Simulation summary

* LaCoIn6 (P4/mmm): HSE06 compression modulus 66 GPa
* W<sub>3</sub>Ru<sub>4</sub>Ti (I4/mmm): HISS compression modulus 323 GPa
* Ti<sub>2</sub>Pd<sub>7</sub> (C2/m): MACE-MPA-0 (machine-learned potential) compression modulus 149 GPa
* BaPdAgGa (R3m): PBEsol compression modulus 54 GPa
* CrCo<sub>4</sub>Ga<sub>3</sub> (Pmmm): MACE-MPA-0 (machine-learned potential) compression modulus 176 GPa
* OsAl2B2 (P4/mbm): r2SCAN compression modulus 239 GPa
* Ca<sub>3</sub>NbN<sub>3</sub> (Cmcm): r2SCAN compression modulus 87 GPa
* Mg2SnS4 (I-42m): PBEsol compression modulus 28 GPa